First-principles data

trigermanium tetranitride (Ge3N4) (P6_3/m), β-Si3N4-type structure, in tension along [2-1-10], other stresses relaxed
functional: r²SCAN
d(Ge–N) of the most stretched bond at tensile strain ε = 0%: 1.849 Å
d(Ge–N) of the most stretched bond at tensile strain ε = 1%: 1.853 Å
d(Ge–N) of the most stretched bond at tensile strain ε = 2.5%: 1.861 Å
d(Ge–N) of the most stretched bond at tensile strain ε = 5%: 1.878 Å
d(Ge–N) of the most stretched bond at tensile strain ε = 7.5%: 1.900 Å
d(Ge–N) of the most stretched bond at tensile strain ε = 10%: 1.926 Å